{"compound": "NbFrOBr4", "space_group": "C2, No. 5", "system": "point defect Vac_{Br} (q = 0) (site 1 of 2), relative to the pure elements, supercell of 35 atoms", "method": "HSE06", "remark": "doubtful: it includes the strain energy of another functional's geometry", "defect formation energy [eV]": 1.89}